First-principles data

Compound	Symmetry	System	Functional	net magnetic moment μ [μB/atom]
Fe4PdAl5	P4/mmm	-	DFT-r2SCAN	0.33
tetragonal Pd6NiBi	P4/mmm	+2% uniaxial strain along [001]	DFT-r2SCAN	0.26
monoclinic Pd4Co4Si3Ge	Pm	-	DFT-r2SCAN	0.37
monoclinic Au2MnF6	C2/m	-	DFT-r2SCAN	0.33